{"compound": "NiRhVS4", "space_group": "Imma", "method": "r²SCAN", "3d-projected electron count per Ni site in the occupied bands": 8.6, "centre of gravity of the occupied Ni 3d states with respect to the Fermi energy [eV]": -2.10, "4d-projected electron count per Rh site in the occupied bands": 7.8, "centre of gravity of the occupied Rh 4d states with respect to the Fermi energy [eV]": -2.81, "3d-projected electron count per V site in the occupied bands": 3.7, "centre of gravity of the occupied V 3d states with respect to the Fermi energy [eV]": -2.10}
{"compound": "Ag5Br5F2", "space_group": "C2/m", "method": "r²SCAN", "shortest Ag–F bond length [angstrom]": 2.33, "shortest Ag–Br bond length [angstrom]": 2.63}
{"compound": "SrPt5Si3", "space_group": "Cmcm", "method": "r²SCAN", "volume-normalized absorption cross section of a small nanosphere in water (400–700 nm) [μm²/μm³]": 18, "volume-normalized absorption cross section of a small nanosphere in water (700–1350 nm) [μm²/μm³]": 6.0}
{"compound": "tetragonal Pt4AgAu4", "space_group": "I4/mmm", "method": "r²SCAN", "mean net atomic charge of Pt from Bader analysis [e]": -0.07, "mean net atomic charge of Ag from Bader analysis [e]": 0.32, "mean net atomic charge of Au from Bader analysis [e]": -0.01}
{"compound": "rhombohedral CdCl2", "space_group": "R-3m", "method": "r²SCAN+rVV10", "bulk modulus divided by modulus of rigidity": 2.04, "v_l [km s⁻¹]": 3.09, "transverse sound velocity [km s⁻¹]": 1.68, "Debye sound velocity v_D [km s⁻¹]": 1.88, "T_D [K]": 192, "minimum phonon thermal conductivity [W/mK]": 0.42}
{"compound": "orthorhombic MnSO4", "space_group": "Pnma", "method": "r²SCAN+U", "single-crystal elastic constant C44 [GPa]": 34.4, "single-crystal elastic constant C55 [GPa]": 36.5, "single-crystal elastic constant C66 [GPa]": 42.2}
{"compound": "monoclinic Sr2NiBr6", "space_group": "P2_1/c", "method": "r²SCAN+U+rVV10", "mean net atomic charge of Sr from Bader analysis [e]": 1.61, "mean net atomic charge of Ni from Bader analysis [e]": 1.02, "mean net atomic charge of Br from Bader analysis [e]": -0.70}
{"compound": "Am2O2At", "space_group": "C2/m", "method": "r²SCAN", "cell volume per atom [Å3/atom]": 23.4}
{"compound": "monoclinic Ag2Au3Zn2", "space_group": "C2/m", "method": "r²SCAN", "electronic DOS at the Fermi energy [per eV per atom]": 0.24}
{"compound": "monoclinic Ca4Ir8P7", "space_group": "P2_1/m", "method": "r²SCAN", "L*": 73, "CIELAB a*": -2, "yellowness (b*)": 3, "metric chroma C*_ab": 3}
{"compound": "trigonal KUAu2Sb2", "space_group": "P-3m1", "method": "r²SCAN+rVV10", "electronic DOS at the Fermi energy [per eV per atom]": 0.19}
{"compound": "monoclinic C10H17N5O5", "space_group": "P2_1", "method": "r²SCAN+rVV10 shifted to the HSE06 gap", "n(0)": 1.64, "electronic contribution to the dielectric constant": 2.68, "refractive index at 589 nm": 1.66, "long-wavelength Δn": 0.045, "birefringence Δn at 589 nm": 0.048, "ν_d": 44}
{"compound": "BaLa3Mn4O12", "space_group": "Pmm2", "method": "r²SCAN+U", "cell volume per atom [Å3/atom]": 12.0}
{"compound": "hexagonal SrLa3Rh", "space_group": "P6_3/mmc", "method": "r²SCAN", "V_zz at the Sr nucleus [×10²¹ V/m²]": 0.34, "Sr-site field-gradient asymmetry parameter": 0.00, "size of the Sr NMR quadrupolar coupling C_Q [MHz]": 2.50, "maximum strontium nuclear quadrupole resonance (NQR) frequency [MHz]": 0.417, "V_zz at the La nucleus [×10²¹ V/m²]": -6.83, "La-site field-gradient asymmetry parameter": 0.05}
{"compound": "hexagonal CsRbMn2Cl6", "space_group": "P6_3/mmc", "method": "r²SCAN+U+rVV10", "magnetic moment per atom [μB/atom]": 0.00}
{"compound": "tetragonal SrPd9Ga2", "space_group": "I4_1/amd", "method": "r²SCAN", "partial DOS of Sr 4d states at E_F per eV and Sr atom": 0.20, "partial DOS of Pd 4d states at E_F per eV and Pd atom": 0.36, "partial DOS of Ga 4s states at E_F per eV and Ga atom": 0.11, "partial DOS of Ga 4p states at E_F per eV and Ga atom": 0.18}
{"compound": "trigonal Cs3Mn2InBr9", "space_group": "P-3m1", "method": "r²SCAN+U+rVV10", "largest sphere-integrated spin magnetic moment [μ_B]": 4.49}
{"compound": "tetragonal La2Pd2Bi", "space_group": "P4/mbm", "method": "r²SCAN+rVV10", "N(E_F) with SOC [per eV per atom]": 0.71}
{"compound": "tetragonal MgRh14Ir", "space_group": "P4/mmm", "method": "r²SCAN", "N(E_F) with SOC [per eV per atom]": 1.05, "spin-orbit-corrected cohesive energy E_coh [eV per atom]": 5.18}
{"compound": "tetragonal CuMgInF6", "space_group": "P4_2nm", "method": "r²SCAN", "bulk modulus divided by modulus of rigidity": 3.68, "v_l [km s⁻¹]": 4.99, "transverse sound velocity [km s⁻¹]": 2.23, "Debye sound velocity v_D [km s⁻¹]": 2.51, "T_D [K]": 321, "minimum phonon thermal conductivity [W/mK]": 0.97}
{"compound": "CuTaO3", "space_group": "R-3", "method": "r²SCAN shifted to the HSE06 gap", "ordinary refractive index at 589 nm": 2.69, "refractive index at 589 nm for light polarized along c": 2.48}
{"compound": "triclinic C20H20F6PS12", "space_group": "P1", "method": "r²SCAN+rVV10", "unscreened Drude plasma frequency ħω_p [eV]": 0.68, "minimum principal-axis bare plasma energy ħω_p,min [eV]": 0.03, "energy of the lowest-lying plasmon [eV]": 0.59, "onset of interband transitions [eV]": 2.77, "spectral width of the transmission window above the plasmon [eV]": 2.17, "solar absorptance α_s (opaque) [%]": 87}
{"compound": "monoclinic Na3In2RhO6", "space_group": "C2/m", "method": "r²SCAN shifted to the HSE06 gap", "energy at which direct absorption first reaches 1 per micrometre [eV]": 3.81, "calculated absorption edge offset above E_g [eV]": 0.60, "energy at which direct absorption first reaches 10 per micrometre [eV]": 4.00, "direct-transition absorption coefficient α(589 nm) [per μm]": 0.00, "ideal solar conversion efficiency of a 0.5 micron thick PV cell without phonon-assisted absorption [%]": 0.4}
{"compound": "monoclinic Hg3OsF6", "space_group": "C2/m", "method": "r²SCAN+rVV10", "partial DOS of Hg 5d states at E_F per eV and Hg atom": 0.012, "partial DOS of Os 5d states at E_F per eV and Os atom": 0.073, "partial DOS of F 2p states at E_F per eV and F atom": 0.007}
{"compound": "GaCr2V2Se8", "space_group": "Imm2", "method": "r²SCAN", "magnetic moment per atom [μB/atom]": 0.69}
{"compound": "orthorhombic Y3MgIn2", "space_group": "Cmmm", "method": "r²SCAN", "V_zz at the Mg nucleus [×10²¹ V/m²]": -0.76, "Mg-site field-gradient asymmetry parameter": 0.07, "size of the Mg NMR quadrupolar coupling C_Q [MHz]": 3.64, "maximum magnesium nuclear quadrupole resonance (NQR) frequency [MHz]": 1.09, "V_zz at the In nucleus [×10²¹ V/m²]": 2.76, "In-site field-gradient asymmetry parameter": 0.27}
{"compound": "orthorhombic YbRu2Al10", "space_group": "Cmcm", "method": "r²SCAN", "maximum ρλ over the transport axes [×10⁻¹⁶ Ω m²]": 39.8}
{"compound": "orthorhombic La3YAs4", "space_group": "Cmmm", "method": "r²SCAN+rVV10", "enthalpy of formation [eV per atom]": -1.82}
{"compound": "trigonal AsSe", "space_group": "P-3m1", "method": "r²SCAN+rVV10", "enthalpy of formation [eV per atom]": -0.08, "experimental value": "AsSe (monoclinic, P21/c): formation enthalpy -0.2 eV/atom (298.15 K)"}
{"compound": "CaBiCuS3", "space_group": "P21/m", "method": "r²SCAN", "single-crystal elastic constant C44 [GPa]": 15.6, "single-crystal elastic constant C55 [GPa]": 23.7, "single-crystal elastic constant C66 [GPa]": 39.4, "single-crystal elastic constant C15 [GPa]": -3.1, "single-crystal elastic constant C25 [GPa]": -1.4, "single-crystal elastic constant C35 [GPa]": -1.3}
{"compound": "tetragonal CaRhSn", "space_group": "P4/nmm", "method": "r²SCAN", "average QTAIM atomic volume of Ca [Å3]": 15.1, "average QTAIM atomic volume of Rh [Å3]": 21.7, "average QTAIM atomic volume of Sn [Å3]": 32.9}
{"compound": "hexagonal HfNbCS", "space_group": "P-6m2", "method": "r²SCAN", "single-crystal elastic constant C11 [GPa]": 340, "single-crystal elastic constant C12 [GPa]": 102, "single-crystal elastic constant C13 [GPa]": 127, "single-crystal elastic constant C33 [GPa]": 357, "single-crystal elastic constant C44 [GPa]": 141}